clean W(110), surface W atom (bonded to H and 10 W, and to C and Si of the adsorbate; 0.1 Å above the adsorbate-free surface's top heavy atom) beside reacted SiMe2(NMe2)2 (split into C5H15N2Si (on W) and CH3 (on W)), 0.88 nm⁻² coverage by r2SCAN ΔSCF on r2SCAN+rVV10 geometries (remark: its lab check passed, but had no case like this; other products may be lower) -> W 4f7/2 core-level binding energy (CLBE, Fermi-level reference, aligned to one measured peak) 31.32 eV, W 4f7/2 chemical shift referenced to the substrate's own W 4f7/2 line -0.07 eV, W 4f7/2 XPS shift due to initial-state effects, measured from the substrate's own peak 0.07 eV, final-state contribution to the W 4f7/2 core-level shift relative to the substrate peak -0.14 eV